{"compound": "Zn2PdZr3", "space_group": "#99", "method": "DFT-r2SCAN", "basal-plane resistivity due to electron-phonon scattering at 300 K [μΩ cm]": 65.50, "ρ_c (phonon-limited, 300 K) [μΩ cm]": 130.5, "electron-phonon coupling constant λ": 0.588, "300 K electron mean free path [nm]": 3.011}
{"compound": "AgCu2Y3", "space_group": "#123", "method": "DFT-r2SCAN", "basal-plane resistivity due to electron-phonon scattering at 300 K [μΩ cm]": 22.27, "ρ_c (phonon-limited, 300 K) [μΩ cm]": 25.13, "electron-phonon coupling constant λ": 0.415, "300 K electron mean free path [nm]": 5.945}
{"compound": "LaPd2B2C", "space_group": "I4/mmm", "method": "DFT-r2SCAN", "basal-plane resistivity due to electron-phonon scattering at 300 K [μΩ cm]": 20.29, "ρ_c (phonon-limited, 300 K) [μΩ cm]": 28.00, "electron-phonon coupling constant λ": 0.482, "300 K electron mean free path [nm]": 6.847}
{"compound": "AlMo2", "space_group": "#164", "method": "DFT-r2SCAN", "basal-plane resistivity due to electron-phonon scattering at 300 K [μΩ cm]": 12.20, "ρ_c (phonon-limited, 300 K) [μΩ cm]": 18.70, "electron-phonon coupling constant λ": 0.460, "300 K electron mean free path [nm]": 7.644}